Calculated properties

amorphous SiO$_{2}$ surface carrying 4.1 × 10¹⁴ OH/cm², band of the Si-O stretch of OH bonded to Si (mixed with the bend of OH bonded to Si; motion of the slab's own bonds; the higher in wavenumber of 2 such; one mode per cell) at the reacting site before the step O-H* + SiMe3(NEt2) → O-SiMe2(NEt2)* + CH4, 1.5 nm² cell by PBEsol (remark: not checked against measurements; one small patch, and a learned potential made the glass) → I$_{IR}$ per cell (E ⊥ surface) 0.0 km/mol